First-principles data

Crystal	System	Functional	Remark	Stable charge across the gap of In0.5Ga0.5As [e]
near-interface V_As–Cl defect at Al2O3 on the cation-terminated In0.5Ga0.5As(001) surface	2.0 Å into the In0.5Ga0.5As from interface 1, its upper cation-terminated (001) face against Al2O3	HSE06	one site in one model; shallow levels aren't counted	2